Simulation summary

PBEsol gives a (001) slab of B1 CaSe (slab thickness = 8.8 Å) an E_surf of 0.43 J/m². PBE predicts that Ga replacing Sb in TiSb2 (space group I4/mcm) (site fraction 1/16) (remark: doubtful: it includes the strain energy of another functional's geometry) has a substitution energy of 0.37 eV. PBEsol predicts that N replacing C in SiC (space group I-4m2) ((001)-oriented, in-plane biaxial strain of +1%, 1 of 27 sites doped) has a substitution energy of -0.97 eV. PBE0@PBE predicts that a free-standing 2D crystal of SnSe2 has an EA of 4.80 eV. optB88-vdW predicts that Ga replacing Sn (site 1 of 2) in Sn2WMoS8 (space group Pmm2) (site fraction 1/4) has an electronic DOS in a window of about ±0.4 eV centered on the Fermi energy of 0.381 states/eV per atom. PBE+D3(BJ) gives a sheet of SnPtS4 (space group P2/m) (1 layer) an ionization potential of 6.08 eV. MACE-MPA-0 (machine-learned potential) predicts that ordered Al0.75Ga0.25As (space group P-43m) has a frequency of the highest optical mode at Γ in the computed cell of 330.8 cm-1 and a mixing energy relative to GaAs and AlAs in the F-43m structure of -1.955 meV atom⁻¹. PBEsol gives P replacing Ge in Si6C5Ge (space group R3) (site fraction 1/4) an a of 5.548 Å, a c lattice constant of 15.79 Å, a mean distance between the dopant and its 4 nearest neighbours of 2.198 Å and a relative change in volume per atom of -0.791 %. PBEsol predicts that O replacing N (next to 2 Nb and 4 Ta) in TaNb3CN3 (space group Pmm2) (16.7% O doping) has an a of 2.871 Å, a lattice parameter b of 2.953 Å, a c lattice constant of 10.21 Å, a mean distance between the dopant and its 6 nearest neighbours of 2.245 Å and a relative change in volume per atom of 0.264 %. MACE-MPA-0 (machine-learned potential) predicts that B20 MnSi has a ΔH_f of -0.51 eV per atom. In the lab, it shows a formation enthalpy of -14.48 kcal/mol (298 K). r²SCAN gives As replacing Si (next to 6 Pt and 2 Si) in ordered PtGe0.375Si0.625 (space group Cm) (6.67% As doping) an a of 11.40 Å, a lattice parameter b of 7.318 Å, a c lattice constant of 8.297 Å, a mean distance between the dopant and its 8 nearest neighbours of 2.696 Å and a relative change in volume per atom of 0.761 %. PBE gives a (111) slab of Ni (slab thickness = 16.2 Å) an electronic DOS in a window of about ±0.2 eV centered on the Fermi energy of 1.770 states/eV per atom, a spin polarisation near the Fermi level of -80.60 % and a maximum site-projected spin moment of 0.677 μB.